{"compound": "rutile TiO2", "space_group": "P42/mnm", "system": "Os on Ti's site, net spin 0 μB at charge +4 and 1 μB at charge +3", "method": "DD-r2SCAN", "remark": "an unsure charge correction; depends on the cell's size; such values missed their lab check", "Franck–Condon relaxation energy in charge state +4 after a vertical transition from charge state +3 [eV]": 0.78, "Huang–Rhys factor in charge state +4, starting from the geometry of charge state +3": 15, "effective phonon energy at charge +4, +4/+3 configuration coordinate [meV]": 44, "Franck–Condon relaxation energy in charge state +3 after a vertical transition from charge state +4 [eV]": 0.80, "Huang–Rhys factor in charge state +3, starting from the geometry of charge state +4": 15, "effective phonon energy at charge +3, +4/+3 configuration coordinate [meV]": 43}